Calculated properties

Calculations on the noncentrosymmetric orthorhombic Pca2₁ polymorph of ZrO2 ((101) layer biaxially strained by -1%) with r2SCAN+rVV10 yield a Zr effective coordination number of 6.8, an average bond length l_av of Zr of 2.140 Å, an O effective coordination number of 3.4 and an average bond length l_av of O of 2.138 Å.